r²SCAN predicts that orthorhombic Cd1 Fe3 Ir1 in Pmma, orthorhombic has a formation energy per atom of 0.0 eV per atom.

r²SCAN predicts that monoclinic iridium sesquioxide in P2_1/c, monoclinic has an average volume per atom of 11 Å3/atom.

GGA-PBEsol predicts that the (001) surface of orthorhombic Al4 B10 Fe1 Mn9 Zn1 in Amm2, orthorhombic has a γ_surf of 2.5 J/m2.

r²SCAN gives hexagonal Mo1 Ru3 in P6_3/mmc, hexagonal a bulk modulus K of 321 GPa.